LAK on r²SCAN geometries gives an In atom (bonded to 6 O at 2.06 to 2.46 Å) in amorphous In-Zn-O with In:Zn = 5:1 (non-defective cell, melt-quench realization 3) (remark: such values missed their lab check, which had only other elements; a learned potential made the glass) a ¹¹⁵In NQCC (C_Q) of 296 MHz.
r²SCAN with semicore states predicts that an In atom (bonded to 6 O at 2.12 to 2.29 Å) in amorphous In-Ga-O with In:Ga = 2:1 (non-defective cell, melt-quench realization 7) (remark: such values missed their lab check, which had only other elements; a learned potential made the glass) has a ¹¹⁵In NQCC (C_Q) of 149 MHz.